Task: estimate the PBEsol result for Mo3AgO8 [C2/m].
Answer: density 2.926 g/cm³, mean distance to the nearest neighbour 1.819 Å, lattice constant a 9.847 Å, lattice constant b 5.701 Å, β of the conventional cell 113.6 ° and mean distance from the Mo site to its first shell of neighbours 1.862 Å

Q: What does r²SCAN give for PtCu4Co2Mn [Fmm2, no. 42]?
A: The density is 10.47 g/cm³, the mean distance to the nearest neighbour is 2.550 Å, the lattice constant a is 5.122 Å, the lattice constant b is 8.515 Å, the lattice constant c is 9.049 Å and the mean distance from the Cu site to its 12 nearest neighbours is 2.593 Å.

Task: estimate the r²SCAN result for Bi2AlLa [P6/mmm, no. 191].
Answer: density 8.073 g/cm³, mean distance to the nearest neighbour 3.032 Å, lattice constant a 13.82 Å, lattice constant c 4.356 Å and mean distance from the Al site to its 2 nearest neighbours 2.549 Å

Task: estimate the r²SCAN result for CuPtIr2 [P4/mmm, no. 123].
Answer: density 19.26 g/cm³, mean distance to the nearest neighbour 2.654 Å, lattice constant a 2.739 Å, lattice constant c 7.391 Å and mean distance from the Cu site to its 12 nearest neighbours 2.667 Å

Q: What does r²SCAN give for AlAg2 [Pnma, no. 62]?
A: The density is 8.171 g/cm³, the mean distance to the nearest neighbour is 2.776 Å, the lattice constant a is 5.678 Å, the lattice constant b is 4.090 Å, the lattice constant c is 8.496 Å and the mean distance from the Ag site to its 13 nearest neighbours is 2.932 Å.
Experiment gives AlAg2 (Mg type (hP2), P63/mmc) a density of 8.12 g/cm³.

Task: estimate the HSE06+D3 result for SeOH2 [Pca21, no. 29].
Answer: density 3.003 g/cm³, mean distance to the nearest neighbour 1.232 Å, lattice constant a 4.322 Å, lattice constant b 7.073 Å, lattice constant c 7.018 Å and mean distance from the H site to its first shell of neighbours 1.232 Å

Q: What does r²SCAN give for CoMn3V2 [R-3m, no. 166]?
A: The density is 7.876 g/cm³, the mean distance to the nearest neighbour is 2.404 Å, the lattice constant a is 4.511 Å, the lattice constant c is 11.69 Å and the mean distance from the V site to its 16 nearest neighbours is 2.727 Å.

Task: estimate the r²SCAN result for InAgAuCo [F-43m, no. 216] (remark: not the ground state).
Answer: density 11.67 g/cm³, mean distance to the nearest neighbour 2.807 Å, lattice constant a 6.482 Å and mean distance from the Co site to its 8 nearest neighbours 2.807 Å

Task: estimate the r²SCAN result for Cu2Al [C2/c].
Answer: density 6.903 g/cm³, mean distance to the nearest neighbour 2.542 Å, lattice constant a 7.709 Å, lattice constant b 4.526 Å, lattice constant c 5.114 Å and β of the conventional cell 123.8 °

Q: What does r2SCAN+rVV10 give for Mo2SSe3 [Cm]?
A: The density is 6.115 g/cm³, the mean distance to the nearest neighbour is 2.483 Å, the lattice constant a is 11.77 Å, the lattice constant b is 6.520 Å, the lattice constant c is 8.693 Å and the β of the conventional cell is 131.4 °.

Task: estimate the r²SCAN result for Al5AuMoTi [Pmm2, no. 25].
Answer: density 6.403 g/cm³, mean distance to the nearest neighbour 2.670 Å, lattice constant a 3.696 Å, lattice constant b 3.845 Å, lattice constant c 8.682 Å and mean distance from the Ti site to its 12 nearest neighbours 2.817 Å

Q: What does r²SCAN give for Zn4Pd [Immm, no. 71]?
A: The density is 8.677 g/cm³, the mean distance to the nearest neighbour is 2.652 Å, the lattice constant a is 2.811 Å, the lattice constant b is 3.740 Å, the lattice constant c is 13.40 Å and the mean distance from the Zn site to its 12 nearest neighbours is 2.715 Å.